transition-state theory on r²SCAN+rVV10 run on bare copper(111), reaction Ru(chd)(CO)3 → Ru(CO)3* + chd* (Ru(chd)(CO)3 = tricarbonyl(1,3-cyclohexadiene)ruthenium) at a full inhibitor layer of pyridine (bound by pyridine → C5H4N* + ½ H2; 4.7 per nm²), 1.48 nm² cell, gas at 10 Pa (remark: not checked against measurements; a surface atom is drawn up, over an unknown barrier; from a constrained structure, not a true saddle; the final products' energy is unknown; with estimated vibrations) finished: log10 of the net rate per site in s⁻¹ at 150 °C, ignoring competing reactions = -39.0, log10 of the net rate per site in s⁻¹ at 250 °C, ignoring competing reactions = -31.6, log10 of the net rate per site in s⁻¹ at 350 °C, ignoring competing reactions = -26.5
transition-state theory on rev-vdW-DF2//r²SCAN+rVV10 run on disordered RuO2 layer on Ru(0001), with 3.8 OH per nm² (a model of ruthenium's native oxide), H2 adsorbed on a full inhibitor layer of aniline (bound by aniline + OH* → C6H6N* + H2O; 3.8 per nm²), 1.57 nm² cell, gas at 10 Pa (remark: r2SCAN+rVV10 missed its lab check on layers' densities and losses; its electronic state is in doubt; one patch of a glass that a learned potential made) finished: lg θeq for molecular adsorption at 250 °C, with no reactions considered = -8.6
transition-state theory on ωB97M-V//r²SCAN+rVV10 run on H-terminated Si₀.₅Ge₀.₅(100)-(2×1) (one H per dimer atom), reaction Ge-H* + Ru(dmbd)(CO)3 → Ge-Ru(CO)3(dmbd·H)* (Ru(dmbd)(CO)3 = tricarbonyl(2,3-dimethylbutadiene)ruthenium), 1.22 nm² cell, gas at 10 Pa (remark: r2SCAN+rVV10 missed its lab check on sticking probabilities; one random arrangement of the alloy; the product can fall back, so it assumes a further step that takes 1 s; the saddle may be that of another motion) finished: log10 of the net rate per site in s⁻¹ at 150 °C, ignoring competing reactions = -12.3, log10 of the net rate per site in s⁻¹ at 250 °C, ignoring competing reactions = -10.3, log10 of the net rate per site in s⁻¹ at 350 °C, ignoring competing reactions = -10.2, log10 of the net rate per site in s⁻¹ at 450 °C, ignoring competing reactions = -10.7
optB88-vdW//r²SCAN+rVV10 run on bare molybdenum(110), reaction InCp → In* + C5H5* (InCp = (cyclopentadienyl)indium) at a full inhibitor layer of (dimethylamino)trimethylsilane (bound by SiMe3(NMe2) → SiC5H14N* + ½ H2; 2.0 per nm²), 1.54 nm² cell (remark: not checked against measurements; a higher saddle may lie on the way; from a constrained structure, not a true saddle; the inhibitors move aside, over an unknown barrier; the top may be a constrained point on the way into the layer) finished: transition-state energy relative to the separated reactants = 0.13 eV, ΔE‡ shift of the TS level by the inhibitor (inhibited − uninhibited, best site on each) = 2.35 eV